DFT results

Formula; Space group; Case; Functional; Density of states N(E) averaged over approximately EF ± 0.4 eV [states/eV per atom]
NbHfCN; #160; Cl on the C site (Cl_C), 1 of 7 replaced; AM05; 0.378
Mg6GaSb; Pmm2; Sn substituting for Sb, 1 in 4; GGA-PBEsol; 0.441